First-principles data

A Cl atom (bonded to W; Cl-W 2.35 Å) of intact adsorbed WCl6 on bare Ir(111) surface (coverage 0.98 × 10¹⁴ cm⁻²) was studied in r2SCAN on r2SCAN+rVV10 geometries (remark: at best metastable, as a reacted form is lower; a charge-transfer final state, so the main line may lie higher), where its Bader charge on core-ionised Cl, counting the hole's positive charge equals 0.03 e and its number of electrons gained by the adsorbate on core-hole formation from Bader analysis, which overestimates the charge transfer equals 0.92.

Within ωB97X-D3(BJ), the gas-phase insertion NiCl2 + SiF2 → Ni(SiClF2)Cl is found to have a TS entropy for step 2 of 2 at 298 K and 1 bar relative to the separated reactants, triplet path of -154.4 J/(mol K) and a zero-point energy correction to the transition-state enthalpy of step 2 of 2 relative to separated reactants, triplet pathway of 6.2 kJ mol⁻¹.

Pd adatom/4H-SiC(0001):H (one H on each outermost Si) was studied in rev-vdW-DF2 (remark: the same calculation in r2SCAN+rVV10 missed its lab check on barriers), where its minimum activation energy for surface diffusion by hopping equals 0.193 eV.

Within transition-state theory on HSE06-D3(BJ)//r2SCAN+rVV10, the reaction PH3(g) + CH3* → PH2* + CH4(g) (exchange with a surface group; the molecule's H atom bonds to the surface group's C atom, and the rest of the molecule stays on the surface) at a surface Ga atom on otherwise clean GaSb(110) (a neighbouring Sb bears H, 1.58 nm² cell) (remark: not checked against measurements) is found to have a log10 of the rate in s⁻¹ per unoccupied site for gas-phase reactant at 1 Torr crossing the barrier at 400 °C of -0.6, a log10 of the rate in s⁻¹ per unoccupied site for gas-phase reactant at 1 Torr crossing the barrier at 550 °C of -0.1, a log10 of the rate in s⁻¹ per unoccupied site for gas-phase reactant at 1 Torr crossing the barrier at 700 °C of 0.2, a log10 k_ads→TS (k in s⁻¹) at 400 °C of 2.6, a log10 k_ads→TS (k in s⁻¹) at 550 °C of 4.3 and a log10 k_ads→TS (k in s⁻¹) at 700 °C of 5.4.

Within RPBE on r2SCAN+rVV10 geometries, a short-circuited RuO2(100)/Hf0.5Zr0.5O2(001)/RuO2(100) capacitor with a polar Pca2_1 film and O-terminated electrodes (8 cation planes thick, ordered alloy, rutile RuO2 strained to fit the film, abrupt single-domain model, polarization counted from cubic fluorite, with 1/2 H added for each outermost cation at its top interface, at the bottom electrode) (remark: the same calculation in r2SCAN+rVV10 missed its lab check; an electrode reconstructed; sensitive to spin; includes any change in the interface's bonding) is found to have a Φn(P away from electrode) − Φn(P toward electrode) of 1.47 eV.

Within PBEsol on HSE06 geometries, the Al_Y–Al_Y complex in bixbyite Y2O3 (charge +1, spin 1/2, on the Y site with 6 O at a mean 2.28 Å and the Y site with 6 O at a mean 2.28 Å, about C1 symmetry, nucleus: Al with 4 O at 1.82 to 1.88 Å, part of the defect, 3.02 Å from the atom with the most spin) (remark: a lower, rearranged state exists; the isotropic part lacks core polarization) is found to have an isotropic component of the aluminum-27 hyperfine interaction of -6.74 MHz and a ²⁷Al anisotropic hyperfine constant b (A∥ = a + 2b) of 0.34 MHz.

Within RPBE//r2SCAN+rVV10, the ligand transfer O* + COF2 → O-COF* + F*, which hands F to a top Zr atom (originally bonded to 6 O) on bare (-111) surface of monoclinic ZrO2 (1.33 nm² supercell) (remark: not checked against measurements; a higher saddle may lie on the way; a lower path may exist; the ligand ends on another atom; the saddle covers only a later part of the step) is found to have an energy barrier from the adsorbed state of 0.31 eV and a transition-state energy relative to the separated reactants of -0.42 eV.

H_i point defect near the interface of a-HfO2 on a-Al2O3 (2.7 Å deep in the amorphous HfO2 measured from interface #1, number of bonds: 1 to O for charge +1 e, 2 to Hf for charge -1 e) was studied in HISS (remark: one site in one model; includes a wider rearrangement of the stack; the H stays a proton, with its electrons on the stack's own atoms; its depth differs with its charge; the same calculation in HSE06 missed its lab check), where its effective correlation energy U (negative for negative-U behavior), charge state 0 equals -2.98 eV.

The Hf_La–H_i complex in hexagonal La2O3 (charge -1, spin 1/2, about Cs symmetry, nucleus: La with 7 O at 2.33 to 2.76 Å, 4.07 Å from the atom with the most spin, mean of 2 alike) was studied in HSE06 hybrid DFT (remark: hardly checked against measurements for such a metal; a lower, rearranged state exists; the cell is far too small for this state; the orbital term is left out, and may be large; the isotropic part lacks core polarization), where its ¹³⁹La isotropic hyperfine coupling constant equals 11.9 MHz and its ¹³⁹La dipolar hyperfine term A_dip (A∥ = A_iso + 2A_dip) equals 0.26 MHz.

an isolated Ge adatom on Zn(0001) was studied in transition-state theory on PBEsol with r2SCAN+rVV10's prefactor (remark: the same calculation in r2SCAN+rVV10 missed its lab check on barriers; only a scale, as the barrier is under 3 kT), where its hopping rate per path in the easiest direction at 250 °C equals 2.4e+11 s⁻¹ and its hopping rate per path in the easiest direction at 400 °C equals 4.1e+11 s⁻¹.

The Hf_Si–Zr_Si complex in low quartz (SiO2) (ground-state configuration in each charge state) was studied in DD-r2SCAN (remark: the pair may not be bound; not checked against measurements), where its relaxation volume in charge state 0 equals 41.5 Å3, its strain derivative of the formation energy in charge state 0 under tensile biaxial strain in the (001) plane equals -183 meV/%, its strain derivative of the defect formation energy for uniaxial stress along [100] (tensile strain positive), charge state 0, minimum over defect orientations equals -120 meV/% and its dE_f/dε for uniaxial stress ∥ [100] (ε > 0 in tension, q = 0, max. over orientations) equals -43 meV/%.

A Ru_i center in gallium nitride (GaN) (charge +1, spin 1/2, about Cs symmetry, nucleus: N with 4 Ga at 1.92 to 2.03 Å and 1 Ru at 2.50 Å, 2.5 Å from the atom with the most spin) was studied in r2SCAN on HSE06 geometries (remark: this charge is never the stable one; the sign means little, as η is near 1), where its ¹⁴N quadrupole coupling constant e²qQ/h equals -0.35 MHz.

Within PBEsol on HSE06 geometries, a Mo_Ga center in beta-Ga2O3 (space group C2/m, #12) (charge 0, spin 3/2, on the Ga site with 6 O at a mean 2.00 Å, about Cs symmetry, nucleus: O with 2 Ga at 1.82 Å and 1 Mo at 2.06 Å, 2.06 Å from the atom with the most spin) is found to have an a_iso(¹⁷O) of 1.43 MHz, an electron–nuclear dipolar coupling constant T for ¹⁷O (A∥ = A_iso + 2T) of -1.92 MHz, a ¹⁷O nuclear quadrupole coupling e²Qq/h of 5.80 MHz and a site spin magnetisation (Voronoi-cell integration) of 0.102 electrons.

one nitrogen atom introduced into the amorphous Ti35Si22N43 structure (in one cell, at the most stable site, with nearby atoms Si 1.75, Si 1.76, Si 1.77, Ti 2.26 Å away) was studied in r2SCAN meta-GGA (remark: a most stable site has a host atom moved to another place, and a lower one may have been missed; a learned potential made the glass), where its lowest of the three N vibrational frequencies with host atoms fixed equals 494 1/cm, its ν2 of N (fixed host, ν1 ≤ ν2 ≤ ν3) equals 748 1/cm and its N vibrational frequency (frozen host, highest of three modes) equals 781 1/cm.

Au on Si's site near the interface of pseudomorphic Si0.75Ge0.25 on Si(001) (Si side of interface 1, 2.0 Å in, site bound to 4 Si) was studied in HSE06 hybrid DFT (remark: one site in one model; this method missed its lab check), where its isotropic part of the 197Au hyperfine tensor at the atom with the largest spin, charge state +2 equals -38.5 MHz.

Within r2SCAN meta-GGA, a Zn atom (with a share of the trapped electrons; neighbours O at 1.91, 1.97 and 2.05 Å; nearest metal In at 2.52 Å; 4.36 Å from the defect) at interstitial H (charge -1; as a hydroxyl; nearest metals In at 2.4 Å, In at 2.7 Å, In at 2.7 Å, In at 3.0 Å and Ga at 3.2 Å) in In-Ga-Zn oxide (amorphous, 3:1:1 metal atomic ratio) (remark: not checked against measurements; a learned potential made the glass; the structure isn't a minimum in HSE06; it may ionize in a larger cell; metals trap two of the electrons, and in HSE06 such forms are almost never as stable as charge +1; without the cell's charged background, about 0.2 eV higher per unit of positive charge; with the core hole its sign may differ) is found to have a Zn 1s binding energy shift in the initial-state approximation, relative to the Zn mean in the pristine film of 0.44 eV and an initial-state Zn 1s core-level binding energy shift relative to the same atom in the defect-free structure of 0.31 eV.

Within r2SCAN+rVV10, the reaction Si-OH + HBr → Si-Br + H2O of one molecule with one Si-OH bond in amorphous SiO2 with one OH group per six Si atoms (Si36O75H6 model) (at one 1.61 Å bond picked for a low transition state, with the attacked Si bonded to 4 O, and the leaving O to 1 H and 1 Si at an angle of 125° to the bond, in the product) (remark: the glass is a bond-switching model) is found to have a separation between the Si under attack and the incoming molecule's Br of 2.17 angstrom.

An O atom (bonded to 4 In; to 3 In without the defect; 2.60 Å from the defect) at an O vacancy holding two H (charge 0; as two H on metals; the missing O was bonded to 4 In; nearest metals In at 1.9 Å, In at 2.1 Å, In at 2.4 Å, In at 2.6 Å and In at 3.4 Å) in amorphous ternary oxide containing indium and zinc in a mole ratio of 2 to 1 was studied in LAK on r2SCAN geometries (remark: such values missed their lab check; a learned potential made the glass), where its ¹⁷O quadrupole coupling constant (C_Q) equals -3.24 MHz.

Within harmonic transition-state theory on r2SCAN+rVV10//rev-vdW-DF2, the surface reaction CH3CH2CH2CH_ads → CH3CH2CH2C_ads + H_ads on CoSi2(110), Co/Si termination (remark: the same calculation in rev-vdW-DF2 missed its lab check on barriers) is found to have a log10(kf/s⁻¹) at 200 °C of -0.2, a log10(kf/s⁻¹) at 300 °C of 2.2, a log10(kf/s⁻¹) at 400 °C of 3.9 and a lg(k_rev/s⁻¹) at 300 °C, site-normalised, unit coverages of 3.1.

Within DD-PBE0 on HSE06 geometries, the La_Hf–Ti_Hf complex in hafnium zirconium oxide (HfZrO4) (space group Pc, #7) (polar orthorhombic phase, Hf and Zr in alternate (001) planes, charge 0, spin 1/2, about C1 symmetry, nucleus: Ti with 7 O at 1.86 to 2.40 Å, part of the defect, 2.16 Å from the atom with the most spin) (remark: transition-metal guests' couplings missed their lab check; a lower, rearranged state exists; much of the isotropic part may be the PAW potential's error; the orbital term is left out, and may be large) is found to have an isotropic HFCC of titanium-47 of 3.31 MHz.

An O atom (bonded to 1 H at 0.97 Å, 2 Zn at 2.00 to 2.10 Å and 1 In at 2.24 Å; bonded to the added H; 2.6 Å into the amorphous InGaZnO4 from the interface) at an O vacancy with added H and F (charge +2; 0.9 Å into the amorphous InGaZnO4 from the interface) in a stack of simulation model 2 of a non-crystalline SiO2 layer over non-crystalline InGaZnO4 was studied in HSE06 hybrid DFT (remark: one small model of the interface), where its q_IAO(O) in the ground state equals -0.97 e.

Within HSE06 hybrid DFT, a V_O–2H complex near the HfO2/GaN(0001) interface (HfO2/GaN interface #1 (Ga-polar, (0001)), 0.8 Å on the amorphous HfO2 side) (remark: one site in one model; includes a wider rearrangement of the stack; a lower structure may be missing; the passivant doesn't stay bonded at the defect; not checked against measurements) is found to have an Eb relative to 2 isolated H atoms (Eb > 0 if bound), EF at the valence band maximum of GaN of 8.22 eV.

Within HSE06 on r2SCAN+rVV10 geometries, layered hexagonal (held flat) Al0.67Sc0.33N with Hf on 4.17% of the cation sites and C on 4.17% of the anion sites (stress-free, one quasi-random Al30Sc16Hf2C2N46 cell) (remark: not checked against measurements) is found to have a relative energy (wurtzite phase = 0) of 73.3 meV per formula unit.

Within DFT (PBEsol), a single Fe adatom on Pt(100) (remark: the same calculation in r2SCAN+rVV10 missed its lab check on barriers) is found to have a minimum activation energy for surface diffusion by hopping of 1.236 eV and an Ea for exchange with a surface atom of 0.707 eV.